DFT results

With r2SCAN+rVV10 shifted to the HSE06 gap, we obtain for C₆H₈CuN₆O₈ (space group #14) a photon energy at which the direct absorption coefficient reaches 1 μm⁻¹ of 3.89 eV, a calculated absorption threshold measured from the band-gap energy of 0.15 eV, a photon energy at which the direct absorption coefficient reaches 10 μm⁻¹ of 4.63 eV, a 589 nm absorption coefficient due to k-conserving transitions of 0.00 per μm and an ideal solar cell efficiency η (thickness L = 0.5 μm, direct absorption) of 0.1 %.
Calculations on Cl₅NpRb (space group #15) with r2SCAN+rVV10 shifted to the HSE06 gap yield a photon energy at which the direct absorption coefficient reaches 1 μm⁻¹ of 3.73 eV, a calculated absorption threshold measured from the band-gap energy of 0.48 eV, a photon energy at which the direct absorption coefficient reaches 10 μm⁻¹ of 4.57 eV, a 589 nm absorption coefficient due to k-conserving transitions of 0.00 per μm and an ideal solar cell efficiency η (thickness L = 0.5 μm, direct absorption) of 0.7 %.
With r2SCAN+U shifted to the HSE06 gap, we obtain for Ag₃Cl₈CoNa₃ (space group #166) a photon energy at which the direct absorption coefficient reaches 1 μm⁻¹ of 4.01 eV, a calculated absorption threshold measured from the band-gap energy of 0.10 eV, a photon energy at which the direct absorption coefficient reaches 10 μm⁻¹ of 6.41 eV, a 589 nm absorption coefficient due to k-conserving transitions of 0.00 per μm and an ideal solar cell efficiency η (thickness L = 0.5 μm, direct absorption) of 0.0 %.
With r2SCAN shifted to the HSE06 gap, we obtain for Na2Si2O5 (space group P21/c) a photon energy at which the direct absorption coefficient reaches 1 μm⁻¹ of 6.57 eV, a calculated absorption threshold measured from the band-gap energy of 0.19 eV, a photon energy at which the direct absorption coefficient reaches 10 μm⁻¹ of 8.13 eV, a 589 nm absorption coefficient due to k-conserving transitions of 0.00 per μm and an ideal solar cell efficiency η (thickness L = 0.5 μm, direct absorption) of 0.0 %.
With r2SCAN shifted to the HSE06 gap, we obtain for Tm2ZnS4 (space group Pnma) (remark: 4f levels left out) a photon energy at which the direct absorption coefficient reaches 1 μm⁻¹ of 3.84 eV, a calculated absorption threshold measured from the band-gap energy of 0.47 eV, a photon energy at which the direct absorption coefficient reaches 10 μm⁻¹ of 4.29 eV, a 589 nm absorption coefficient due to k-conserving transitions of 0.00 per μm and an ideal solar cell efficiency η (thickness L = 0.5 μm, direct absorption) of 0.5 %.
Calculations on AgCl₆KZn₂ (space group #15) with r2SCAN+rVV10 shifted to the HSE06 gap yield a photon energy at which the direct absorption coefficient reaches 1 μm⁻¹ of 5.21 eV, a calculated absorption threshold measured from the band-gap energy of 0.90 eV, a photon energy at which the direct absorption coefficient reaches 10 μm⁻¹ of 5.80 eV, a 589 nm absorption coefficient due to k-conserving transitions of 0.00 per μm and an ideal solar cell efficiency η (thickness L = 0.5 μm, direct absorption) of 0.0 %.
With r2SCAN shifted to the HSE06 gap, we obtain for Mo₂O₈PbSr (space group #119) a photon energy at which the direct absorption coefficient reaches 1 μm⁻¹ of 4.99 eV, a calculated absorption threshold measured from the band-gap energy of 0.14 eV, a photon energy at which the direct absorption coefficient reaches 10 μm⁻¹ of 5.00 eV, a 589 nm absorption coefficient due to k-conserving transitions of 0.00 per μm and an ideal solar cell efficiency η (thickness L = 0.5 μm, direct absorption) of 0.0 %.
Calculations on La(CN2)F (space group P21/m) with r2SCAN shifted to the HSE06 gap yield a photon energy at which the direct absorption coefficient reaches 1 μm⁻¹ of 4.49 eV, a calculated absorption threshold measured from the band-gap energy of 0.30 eV, a photon energy at which the direct absorption coefficient reaches 10 μm⁻¹ of 4.90 eV, a 589 nm absorption coefficient due to k-conserving transitions of 0.00 per μm and an ideal solar cell efficiency η (thickness L = 0.5 μm, direct absorption) of 0.0 %.
With r2SCAN shifted to the HSE06 gap, we obtain for scheelite-type silver pertechnetate a photon energy at which the direct absorption coefficient reaches 1 μm⁻¹ of 2.93 eV, a calculated absorption threshold measured from the band-gap energy of 0.18 eV, a photon energy at which the direct absorption coefficient reaches 10 μm⁻¹ of 3.17 eV, a 589 nm absorption coefficient due to k-conserving transitions of 0.00 per μm and an ideal solar cell efficiency η (thickness L = 0.5 μm, direct absorption) of 5.0 %.
Calculations on O₄PuSr₂ (space group #55) with r2SCAN shifted to the HSE06 gap yield a photon energy at which the direct absorption coefficient reaches 1 μm⁻¹ of 3.55 eV, a calculated absorption threshold measured from the band-gap energy of 0.06 eV, a photon energy at which the direct absorption coefficient reaches 10 μm⁻¹ of 4.99 eV, a 589 nm absorption coefficient due to k-conserving transitions of 0.00 per μm and an ideal solar cell efficiency η (thickness L = 0.5 μm, direct absorption) of 0.9 %.
Calculations on BC₂CsF₈ (space group #11) with r2SCAN shifted to the HSE06 gap yield a photon energy at which the direct absorption coefficient reaches 1 μm⁻¹ of 8.63 eV, a calculated absorption threshold measured from the band-gap energy of 0.27 eV, a photon energy at which the direct absorption coefficient reaches 10 μm⁻¹ of 9.54 eV, a 589 nm absorption coefficient due to k-conserving transitions of 0.00 per μm and an ideal solar cell efficiency η (thickness L = 0.5 μm, direct absorption) of 0.0 %.
With r2SCAN+rVV10 shifted to the HSE06 gap, we obtain for C₆FeKN₃O₃ (space group #148) a photon energy at which the direct absorption coefficient reaches 1 μm⁻¹ of 5.91 eV, a calculated absorption threshold measured from the band-gap energy of 0.00 eV, a photon energy at which the direct absorption coefficient reaches 10 μm⁻¹ of 6.00 eV, a 589 nm absorption coefficient due to k-conserving transitions of 0.00 per μm and an ideal solar cell efficiency η (thickness L = 0.5 μm, direct absorption) of 0.0 %.
With r2SCAN shifted to the HSE06 gap, we obtain for NaTlCaF6 (space group P42nm) a photon energy at which the direct absorption coefficient reaches 1 μm⁻¹ of 6.12 eV, a calculated absorption threshold measured from the band-gap energy of 0.41 eV, a photon energy at which the direct absorption coefficient reaches 10 μm⁻¹ of 6.45 eV, a 589 nm absorption coefficient due to k-conserving transitions of 0.00 per μm and an ideal solar cell efficiency η (thickness L = 0.5 μm, direct absorption) of 0.0 %.
With r2SCAN+U+rVV10 shifted to the HSE06 gap, we obtain for Cl₉Cr₂Cs₃ (space group #194) a photon energy at which the direct absorption coefficient reaches 1 μm⁻¹ of 4.18 eV, a calculated absorption threshold measured from the band-gap energy of 0.09 eV, a photon energy at which the direct absorption coefficient reaches 10 μm⁻¹ of 4.55 eV, a 589 nm absorption coefficient due to k-conserving transitions of 0.00 per μm and an ideal solar cell efficiency η (thickness L = 0.5 μm, direct absorption) of 0.0 %.
With r2SCAN shifted to the HSE06 gap, we obtain for zircon terbium vanadate (remark: 4f levels left out) a photon energy at which the direct absorption coefficient reaches 1 μm⁻¹ of 4.84 eV, a calculated absorption threshold measured from the band-gap energy of 0.34 eV, a photon energy at which the direct absorption coefficient reaches 10 μm⁻¹ of 5.24 eV, a 589 nm absorption coefficient due to k-conserving transitions of 0.00 per μm and an ideal solar cell efficiency η (thickness L = 0.5 μm, direct absorption) of 0.0 %.
Calculations on Br₈Ga₂PaPb (space group #10) with r2SCAN+rVV10 shifted to the HSE06 gap yield a photon energy at which the direct absorption coefficient reaches 1 μm⁻¹ of 3.93 eV, a calculated absorption threshold measured from the band-gap energy of 1.01 eV, a photon energy at which the direct absorption coefficient reaches 10 μm⁻¹ of 4.46 eV, a 589 nm absorption coefficient due to k-conserving transitions of 0.00 per μm and an ideal solar cell efficiency η (thickness L = 0.5 μm, direct absorption) of 0.3 %.